Simulation summary

Compound	Symmetry	Functional	Net moment without 4f moments [μB per formula unit]
hexagonal TmFeO3	P63cm	r²SCAN+U	0.00
Er5Mo2O12	C2	r²SCAN+U	0.00
tetragonal PrFeSi	P4/nmm	DFT (r2SCAN)	0.00
Cs2Tm2USe6	C2/m	r²SCAN+rVV10	0.00